DFT results

With DFT-LDA, we obtain for HfTa2MoW2C6 (#6) (remark: doubtful: it includes the strain energy of another functional's geometry) an energy of mixing ΔE_mix (reference states: HfTa2Mo3C6 and HfTa2W3C6, both in space group Pm) of 0.177 meV per atom.